First-principles data

Formula  Space group  System  Theory  Remark  Result
Sc5CN4  I4/m  (001) facet, 9.0 Å thick film  rev-vdW-DF2  doubtful: it includes the strain energy of another functional's geometry  E_surf 1.54 J m⁻²
ordered AgTe1.5S0.5  Cc  (010) facet, 6.0 Å thick film  BEEF-vdW  -  workfunction 4.80 eV
Zr3CuAl3Si2  P-62m  (10-10) facet, 17.4 Å thick film  TASK  -  density of states N(E) averaged over approximately E_F ± 0.2 eV 0.410 states/eV per atom
Hf5Te4  I4/m  P atom occupying a Te lattice site (P_Te), substitution level 1/12  r2SCAN+D3(BJ)-ATM  -  density of states N(E) averaged over approximately E_F ± 0.4 eV 0.569 states/eV per atom